Computed values

Formula & Case & Theory & Remark & Result \\
\hline
amorphous SiCN:H with a hydrogen content of 21 at.% (simulation cell Si₄₆N₃₂C₂₆H₂₈) & reaction Si-C + HF → Si-F + H-C of one molecule with one Si-C bond, at the bond with the lowest transition state found & PBE0-D3(BJ) on r2SCAN+rVV10 geometries & barely checked against measurements; the glass is a bond-switching model; this glass's gap and easiest reactions may be those of defects; probably about 0.2 eV too low, to judge by coupled cluster on molecules & energy barrier relative to the most stable pre-reaction complex at the bond 0.33 eV \\
hydroxylated monoclinic ZrO2(-111), with 4.5 bridging OH per nm² & reaction MoCl5 → MoCl4* + Cl* at a full inhibitor layer of aniline (bound by aniline + OH* → C6H6N* + H2O; 2.3 per nm²), less one molecule per cell,, 1.33 nm² cell, gas at 10 Pa & transition-state theory on HSE06-D3(BJ)//r2SCAN+rVV10 & not checked against measurements; with estimated vibrations & log10[k(400 °C)/s⁻¹] for the adsorbed precursor state reacting 9.6 \\